According to r²SCAN+D4, the (10-10) surface plane of Sr2CaO3 (P-3m1) (d_slab = 6.1 Å) has a surface energy per unit area of 1.70 J/m2.
At the MACE-MPA-0 (machine-learned potential) level, a neutral As vacancy in HfNi7As2 (I4/mmm) (50-atom cell, from the pure elements) shows an energy of formation of 2.52 eV.
According to r2SCAN meta-GGA, Co26Pb (Fm-3m) has a lattice constant a of 10.68 Å.
According to GW (G0W0@r²SCAN), Ba3TaN3 (Cmcm) has a calculated band gap of 1.05 eV.